* (010) monoclinic Mg2Zn2Se3Te surface in Cm, 8.3 Å film: HSE06 calculated minimum direct energy gap 3.164 eV
* (101) tetragonal Ta2Al surface in I4/mcm, 5.9 Å film: HSE06 calculated bandgap energy 0.0 eV [experiment: bulk Ta2Al (P42/mnm): band gap 0 eV (metallic, no gap)]